First-principles data

Calculations on monoclinic Zr₂HfTiGe₄Si₄ [#5] with DFT-r2SCAN yield an E_form of -0.46 eV per atom.

Experiment gives Fe (Im-3m) a mean surface energy of 1.95 J/m² (in ultra high vacuum or helium). With PET-OMAD-S (machine-learned potential), we obtain for the (0001) hcp elemental iron surface (7.6-Å-thick slab) a specific surface energy of 2.78 J m⁻².

Measurements on undoped Se (P3121) find a band gap of 1.86 eV. With r2SCAN+D3(BJ), we obtain for a neutral F interstitial in trigonal elemental selenium [#154] (27-atom supercell) a calculated max. energy gap near EF of 0.565 eV and a calculated HOMO-LUMO gap of 0.000 eV.

Calculations on the (0001) trigonal intermetallic Pt₂Ga₃ surface [#164] (10.4-Å-thick slab) with DFT-PBE (remark: doubtful: it includes the strain energy of another functional's geometry) yield a specific surface energy of 1.08 J m⁻².